DFT results

Sc4Rh2Ga (space group R-3m), (0001) surface, 21.8 Å film; HISS; mean density of states in a window of roughly ±0.2 eV centred on E_F: 0.347 states/eV per atom
Ni4Cr (space group #87); GGA-PBEsol; mean density of states in a window of roughly ±0.2 eV centred on E_F: 1.258 states/eV per atom
BaPt3 (space group R-3m), (10-10) surface, 7.9 Å film; r²SCAN (remark: doubtful); mean density of states in a window of roughly ±0.2 eV centred on E_F: 0.725 states/eV per atom
SnCu2Zr (10-10) (space group #194), slab thickness = 11.1 Å; r²SCAN; mean density of states in a window of roughly ±0.2 eV centred on E_F: 0.351 states/eV per atom
Ni2CaP4 (010) (space group #70), slab thickness = 4.6 Å; HISS (remark: doubtful); mean density of states in a window of roughly ±0.2 eV centred on E_F: 0.297 states/eV per atom
Co3Ru5 (11-20) (space group #156), slab thickness = 6.6 Å; HSE (remark: doubtful: the cells may be in different spin or electronic states, so their differences needn't come from the stated change); mean density of states in a window of roughly ±0.2 eV centred on E_F: 0.487 states/eV per atom; spin polarisation in the vicinity of the Fermi level: -15.45 %; maximum local spin moment: 2.213 μB
Zn4Ag (101) (space group #139), slab thickness = 8.2 Å; GGA-PBEsol; mean density of states in a window of roughly ±0.2 eV centred on E_F: 0.367 states/eV per atom
SnAu3Mg2Sr3 (space group #38); r²SCAN+SOC (remark: doubtful); mean density of states in a window of roughly ±0.2 eV centred on E_F: 0.546 states/eV per atom
AlAu2Ti (space group #225); r²SCAN; mean density of states in a window of roughly ±0.2 eV centred on E_F: 0.467 states/eV per atom; mean Fermi speed: 4.621 10⁵ m/s
NiTa (space group #129); GGA-PBEsol; mean density of states in a window of roughly ±0.2 eV centred on E_F: 0.542 states/eV per atom; mean Fermi speed: 4.344 10⁵ m/s; shear modulus (VRH average): 86.96 GPa; VRH-averaged elastic modulus E: 231.7 GPa; C11: 298.1 GPa; C12: 205.7 GPa
Mg2Zn3Ga4 (space group Fmmm), (110) surface, 4.4 Å film; HISS (remark: doubtful: the cells may differ in a second way, such as a distortion that only some of them made, so their differences needn't come from the stated change); mean density of states in a window of roughly ±0.2 eV centred on E_F: 0.218 states/eV per atom
WSnS3Se (space group Imm2), (110) surface, 15.3 Å film; r²SCAN; mean density of states in a window of roughly ±0.2 eV centred on E_F: 0.325 states/eV per atom
Al2Co3Ti5 (110) (space group #123), slab thickness = 4.0 Å; PBEsol+SOC; mean density of states in a window of roughly ±0.2 eV centred on E_F: 0.944 states/eV per atom; maximum local spin moment: 0.679 μB; maximum magnitude of the site-projected orbital moment: 0.010 μB
Ti4C3O (11-20) (space group #166), slab thickness = 6.1 Å; MS0; mean density of states in a window of roughly ±0.2 eV centred on E_F: 0.555 states/eV per atom
GeSiC (space group Cm), (010) surface, 5.0 Å film; optB88-vdW; mean density of states in a window of roughly ±0.2 eV centred on E_F: 0.381 states/eV per atom
Mg3Pd2In (space group P4/mmm), (110) surface, 4.4 Å film; rev-vdW-DF2; mean density of states in a window of roughly ±0.2 eV centred on E_F: 0.585 states/eV per atom